At the r2SCAN+U level, V2Si2O7 [P-1] shows a shear modulus of 80 GPa and an E of 209 GPa. According to r2SCAN+U, MgNiO2 (magnesium nickel oxide) [P4/mmm] has a largest atomic magnetic moment of 1.65 Bohr magnetons, a saturation magnetisation μ_0M_s of 0.00 T and a FM stabilisation energy against the most favourable competing order of -129 meV per magnetic atom. According to DFT-r2SCAN, Hf3Cu3N (hafnium copper nitride) [Fd-3m] has a B0 of 172 GPa. At the RPBE level, the (201) surface of ScTi3N4 [Cmmm] (remark: on (201), O next to Sc, H to N) shows a RPBE dissociative adsorption energy of H2O (adjacent fragments) of -0.50 eV. At the r2SCAN+rVV10 level, Zn2TeS [Cm] shows a hydrogenic donor binding energy of 23.2 meV, an effective Bohr radius of a hydrogenic donor of 31.5 Å and a total (electronic + ionic) dielectric constant ε0 for screening of a point charge of 9.9. At the DFT-r2SCAN level, TiMoAl6 intermetallic [P4/mmm] shows a shear modulus of 106 GPa and an E of 251 GPa. According to DFT-PBEsol, a (111)-oriented surface of Y2GaSn intermetallic [P21/m] has a work function φ of 3.8 eV. At the DFT-r2SCAN level, the (11-20) surface of Ca9Ge5 [P63/m] (remark: on (11−20), C next to Ca, H to Ge) shows a r²SCAN co-adsorption energy of adjacent CH4 fragments of -0.30 eV. At the DFT-r2SCAN level, MnCo5Ga2 intermetallic [P4/mmm] shows a largest atomic magnetic moment of 3.26 Bohr magnetons, a saturation magnetisation μ_0M_s of 1.29 T, a spin polarization ratio at the Fermi energy (absolute value) of 4 % and a FM stabilisation energy against the most favourable competing order of 103 meV per magnetic atom. According to DFT-r2SCAN, V(Cu)× in IrCuBe2 intermetallic [Fm-3m] has a net magnetic moment of the vacancy supercell relative to the pristine supercell of 0.00 Bohr magnetons. According to r2SCAN+rVV10, a (110)-oriented surface of MgCdZn2Te4 (magnesium cadmium zinc telluride) [I-4] has a surface energy γ of 0.4 J/m2. At the a search for surface states (r2SCAN) level, zincblende AlN shows a calculated in-gap extent of unoccupied surface states below the bulk CBM of 0.05 eV, a calculated energy by which filled surface states extend into the bandgap of 0.55 eV and a calculated total in-gap energy width of surface states of 0.61 eV. At the DFT-r2SCAN level, CaLaPt [P4/mmm] shows a shear modulus of 21 GPa and an E of 55 GPa. At the DFT-r2SCAN level, the (102) surface of TiBe4 [I4/mmm] (remark: perhaps lowered by a distortion) shows a surface energy γ of 2.5 J/m2. At the DFT-r2SCAN level, Zr2Fe3Ge (zirconium iron germanide) [P63/mmc] shows a largest atomic magnetic moment of 2.34 Bohr magnetons, a saturation magnetisation μ_0M_s of 0.59 T, a spin polarization ratio at the Fermi energy (absolute value) of 30 % and a FM stabilisation energy against the most favourable competing order of 9 meV per magnetic atom. According to OFR2, Fe5GaAl2 intermetallic [I4/mmm] has an average volume per atom of 11 Å³ per atom. At the DFT-r2SCAN level, rocksalt ZrN shows a surface energy for the energetically favored orientation and termination of 1.55 J/m2 and a WF of the most easily formed facet in its most stable termination of 2.09 eV. According to DFT-r2SCAN, LaZnAl intermetallic [C2/m] has a crystallographic density Dx of 5.55 g/cm3, an E_compound − E_competing phases of 2 meV atom⁻¹, a cohesive energy of 3.48 eV per atom and a total density of states (TDOS) at EF of 0.36 per eV per atom. According to a calculation of effective masses (r2SCAN on HSE06's structure, without spin-orbit coupling), NaNd3GeS7 [P63] has an absolute CBM offset between spin channels of 0.00 eV, an energy of the next band above the CBM at the same k-point, relative to the CBM of 0.55 eV, a smallest separation ΔE_min to the next band for near-edge hole states of 0.00 eV, an effective hole mass mh* along the direction of smallest mass of 1.43 m_e, a mh* along the heaviest direction of 1.71 m_e and an energy separation between the VBM and the opposite-spin valence band edge of 0.00 eV. According to DFT-r2SCAN, CuHg2BSe4 [I-4] has an average volume per atom of 22 Å³ per atom. At the RPBE level, a (112)-oriented surface of SmPtGa4 intermetallic [Cmcm] shows a RPBE adsorption energy of C of 2.79 eV. According to DFT-HSE06, Bi4O4Se3 [Amm2] has a magnetic moment per atom of 0.0 μB per atom. At the DFT-r2SCAN level, Pt7Sb (platinum antimonide) [Fm-3m] shows a magnetic moment per atom of 0.0 μB per atom. According to DFT-r2SCAN, Hf5CrSb2 (hafnium chromium antimonide) [I4/mcm] has a largest atomic magnetic moment of 2.36 Bohr magnetons, a saturation magnetisation μ_0M_s of 0.00 T, a spin polarization ratio at the Fermi energy (absolute value) of 0.00 % and a FM stabilisation energy against the most favourable competing order of -43 meV per magnetic atom.